First-principles data

A vacancy on the gallium sublattice paired with hydrogen at an interstitial site (V_{Ga}–Hᵢ) in InGaZnO₄ [P2/m, monoclinic] (no cation disorder, net spin moment per supercell 1 μB in charge state -1 and 0 μB in charge state -2) was studied in DFT-HSE06 (remark: one charge is never the lowest (negative U); such energies were too low in their lab check), where its vertical emission energy if radiative (electron capture at charge -1) equals 0.57 eV, its vertical photoionization energy (electron release from charge -2) equals 2.47 eV, its vertical emission energy if radiative (hole capture at charge -2) equals 0.55 eV and its vertical photoionization energy (hole release from charge -1) equals 2.45 eV.
1-hexene adsorbed on amorphous SiO₂ with 4.1 OH/nm² (simulation cell cross-section 1.45 nm²) was studied in transition-state theory on r2SCAN+rVV10 (remark: not checked against measurements; one patch of a glass that a learned potential made; the slab has a lower form), where its Arrhenius activation energy of molecular desorption (250 °C) equals 0.68 eV, its log10 of the prefactor of molecular desorption in s⁻¹ (250 °C) equals 17.4, its log10 of the rate constant of molecular desorption in s⁻¹ (150 °C) equals 9.2, its log10 of the rate constant of molecular desorption in s⁻¹ (250 °C) equals 10.8, its log10 of the rate constant of molecular desorption in s⁻¹ (350 °C) equals 11.8 and its log10 of the rate constant of molecular desorption in s⁻¹ (450 °C) equals 12.5.
Within rev-vdW-DF2, TiCp2Cl2 adsorbed on bare Cu(111) (non-dissociative adsorption, θ = 1.14 nm⁻²) (remark: the same calculation in r2SCAN+rVV10 missed its lab check) is found to have an adsorption energy (negative if bound) of -1.08 eV.
B atoms dispersed at random in the lattice interstices of Mo [Im3̄m, cubic] (3.0 defects per 100 lattice sites) was studied in r2SCAN on PBEsol geometries, where its density of states at the Fermi level equals 0.57 states/(eV atom).
The reaction [C2H3O2]* + Hf(MeCp)2Me2 → Me* + [C2H3O2]Hf(MeCp)2Me (Hf(MeCp)2Me2 = dimethylbis(methylcyclopentadienyl)hafnium) at a full inhibitor layer of acetic acid (bound by AcOH + NH2* → C2H3O2* + NH3; 4.3 per nm²), less one molecule per cell, on amorphous Si₃N₄ film surface with NH₂ and NH site densities of 4.3 and 4.3 nm⁻², respectively (1.16 nm² surface unit cell, gas-phase pressure of 10 Pa) was studied in transition-state theory on optB88-vdW//r2SCAN+rVV10 (remark: not checked against measurements; from a constrained structure, not a true saddle; its edge-sharing tetrahedra may be unusually reactive; one patch of a glass that a learned potential made; the slab has a lower form; with estimated vibrations), where its log10 of the reverse rate constant in s⁻¹ (250 °C) equals -10.4 and its log10 of the reaction probability per collision (250 °C) equals -12.7.
Within RPBE on r2SCAN+rVV10 geometries, one In atom on free-standing pristine monolayer GaS (remark: the same calculation in r2SCAN+rVV10 missed its lab check) is found to have a binding energy (at its deepest site, against the free atom, positive if bound) of 0.41 eV and an energy relative to the free atom (at the transition state for passing through) of 3.19 eV.
gaseous SCl3 (name: sulfur trichloride) was studied in ωB97M-V without VV10//ωB97X-D3(BJ) (remark: not checked against measurements), where its mean static electronic polarizability equals 11.7 Å³.
Within r2SCAN+rVV10, a surface Al atom (bonded to 5 O, and to N of the adsorbate; 1.9 Å below the adsorbate-free surface's top heavy atom) beside intact adsorbed MeNH2 on amorphous Al2O3 with 7.2 OH per nm² (coverage 0.90 per nm²) (remark: one small patch, and a learned potential made the glass; the surface is metastable, as it has a lower form) is found to have a shortest bond length Al-O of 1.83 Å, a longest bond length Al-O of 2.11 Å and a bond length Al-N (to the adsorbate) of 2.03 Å.
Within HSE06 on r2SCAN geometries, an H atom (neighbours Zn at 1.94 Å (which has 4 O), In at 2.17 Å (5 O); nearest O at 2.21 and 2.25 Å) with the most spin in its sphere at interstitial H (charge 0; as H on metal; nearest metals Zn at 1.9 Å, In at 2.2 Å, Ga at 2.2 Å, Ga at 3.1 Å and Ga at 3.3 Å) in amorphous 1:3:2 indium-gallium-zinc oxide (remark: a learned potential made the glass; the structure isn't a minimum in HSE06; this form is never the stable one in HSE06) is found to have a net s spin on the atom (in its PAW sphere) of 0.278 electrons.
Within PBEsol on rescaled r2SCAN geometries (VASP), Sb on As's site at the intrinsic stacking fault on (111) in InAs [F-43m] (charge 0, relative to its site in the bulk) (remark: not checked against measurements) is found to have a site energy (0.4 Å from the fault's middle towards the anion face, in hexagonal stacking) of -0.007 eV and a site energy (3.1 Å from the fault's middle towards the cation face, in hexagonal stacking) of -0.004 eV.
Pd_Ta in a-Ru₅₀Ta₅₀ (sample mean, one value per site) was studied in RPBE on r2SCAN geometries (remark: not checked against measurements; a learned potential made the glass; only 2 sites gave a value), where its substitution energy (against bulk Pd and bulk Ta) equals 0.19 eV.
the gas-phase reaction BiBr2 → BiBr + Br was studied in ωB97M(2)//PBE0-D3(BJ) (remark: not checked against measurements; spin-orbit coupling is treated only roughly), where its bond dissociation enthalpy at 298 K equals 210.0 kJ/mol.
Within DFT (LDA), Mn substituting for Ni at the Σ3 (111)[11̄0] symmetric tilt grain boundary in CsCl-type NiAl (7.04 solute atoms/nm²) is found to have a magnetic moment of the Mn solute of 2.35 μB.
Within RPBE//r2SCAN+rVV10, the reaction NH2* → NH* + H* (decomposition of an adsorbed fragment; the group's H moves to a surface C atom that is two bonds from its site) at two neighbouring top atoms (C-NH2 and bare C) on otherwise H-covered 4H-SiC(000-1) (0.98 nm² cell) (remark: not checked against measurements) is found to have a reaction energy of -0.38 eV.
Gold at an interstitial site (Auᵢ) in Ge (net charge +1 per defect, number density 1 x 10^20/cm^3, scattering by free charge carriers excluded) was studied in r2SCAN + T-matrix and Boltzmann transport (remark: this method missed its lab check on dopants that give free carriers; rough, as an atom is too loosely held to be harmonic), where its lattice thermal conductivity at 300 K (with only the defect's force-constant change, as if it had no mass) equals 33.3 W/(m K).
gaseous Si(NEt2)(OMe)3 (name: (diethylamino)trimethoxysilane) was studied in ωB97M-V//ωB97X-D3(BJ) (remark: not checked against measurements), where its vertical ionization energy equals 8.25 eV and its adiabatic ionization energy equals 7.54 eV.
the gas-phase reaction AlBrI2 → AlI2 + Br was studied in ωB97M(2)//PBE0-D3(BJ) (remark: not checked against measurements), where its reaction enthalpy at 298 K equals 401.5 kJ/mol.
gaseous HfCp(OH)3 (name: (cyclopentadienyl)trihydroxohafnium) was studied in r2SCAN-D4//ωB97X-D3(BJ) (remark: not checked against measurements), where its vertical ionization energy equals 8.70 eV and its adiabatic ionization energy equals 8.07 eV.
the gas-phase dissociative ionization e⁻ + Ni(CO)3(NCMe) → Ni(CO)2(NCMe)⁺ + CO + 2 e⁻ (NCMe: acetonitrile) was studied in ωB97M-V//ωB97X-D3(BJ) (remark: not checked against measurements; far from the other functionals; the double hybrid and the other functionals disagree), where its thermochemical threshold energy at 0 K equals 7.07 eV.
Within r2SCAN+rVV10, the etch step (*Ge)(*GeH)(*Si)SiH + HF(g) → (*Ge)(*GeH)(*Si)SiF + H2(g) (HF replacing H) on Si₀.₅Ge₀.₅(100)-(2×1) with one H per dimer atom (initial bond lengths at one Si site: Si–H 1.49 Å, Si–Si 2.36 Å, Si–Ge 2.40 and 2.45 Å, cell area 1.22 nm²) (remark: one random arrangement of the alloy) is found to have a zero-point correction to the activation barrier (from the adsorbed state) of -0.09 eV, a zero-point correction to the transition-state energy (relative to the separated reactants) of -0.04 eV, a zero-point correction to the adsorption energy before reaction of 0.04 eV and a zero-point correction to the reaction energy (from the separated reactants to the separated products) of -0.12 eV.
Within LC-ωPBE-D3(BJ)/SMD//B3LYP-D4 with no outer waters and a literature proton hydration energy, the aqueous equilibrium [Ta(C3H2O4)(OH)3(H2O)] ⇌ [TaO(C3H2O4)(OH)2(H2O)]⁻ + H⁺ (ligand, in any protonation state: malonate) (remark: the same calculation in ωB97M-V/SMD missed its lab check; the method's mean absolute error on like measurements is 4.1 log units) is found to have a pKa at 25 °C of 3.9.
Within r2SCAN on HSE06 geometries, an aluminum dopant on a zirconium site (AlZr) in monoclinic ZrO₂ [P2₁/c, monoclinic] (charge 0, spin 1/2, about C1 symmetry, nucleus: Zr with 7 O at 2.05 to 2.32 Å, 2.32 Å from the atom with the most spin) (remark: a lower, rearranged state exists; the isotropic part lacks core polarization; in a test radical the isotropic part was over 25% off the all-electron value) is found to have an axial ⁹¹Zr hyperfine coupling b (A∥ = a + 2b) of 0.59 MHz.
C15 MgCu₂ was studied in RPBE (remark: not checked against measurements), where its product ρλ of resistivity and mean free path (constant mean free path) equals 8.53 ×10⁻¹⁶ Ω m².
Within DD-PBE0, an interstitial O2 molecule in amorphous In-Ga oxide (In:Ga = 1:2) (at a site beside a void where it rests at charge 0 as a triplet O2 molecule, with O bonded to no metal, and O bonded to no metal, Fermi level at the conduction band minimum, against O2 gas) (remark: a learned potential made the glass; not checked against measurements, and a related check on crystals missed; without dispersion; one site in one model) is found to have a formation energy (charge 0) of 1.43 eV and a formation energy (charge -1) of -0.14 eV.